Computed values

At the PBE0-D3(BJ)/SMD//B3LYP-D4 level, the aqueous cleavage of the Si-O bond of SiF3-OSi(OH)3 (a cluster model of SiO2) by F⁻ (2 further explicit waters, etchant at 1 mol/L, associative path) (remark: this method missed its lab check) shows a Gibbs energy of activation at 25 °C taken as the largest increase from the reactants or any preceding minimum of 48.8 kJ/mol and a log10 of the pseudo-first-order Eyring rate constant per bond in s⁻¹ at 25 °C and 1 mol/L etchant of 4.2. At the r²SCAN molecular dynamics level, the recoil ejection of Ru from the surface of pristine ruthenium (10-10) surface (8.388 eV of kinetic energy imparted along the outward normal to the outermost Ru, bound to the surface by 8 Ru–Ru bonds, 0.92 nm² supercell at 0 K, one MD run) shows a normal translational energy E_n of Ru at time 14.47 fs of 7.34 eV, a normal translational energy E_n of Ru at time 26.91 fs of 6.12 eV, a normal translational energy E_n of Ru at time 43.72 fs of 4.49 eV, a normal translational energy E_n of Ru at time 63.71 fs of 3.01 eV, a normal translational energy E_n of Ru at time 84.07 fs of 2.00 eV and a normal translational energy E_n of Ru at time 114.57 fs of 1.22 eV.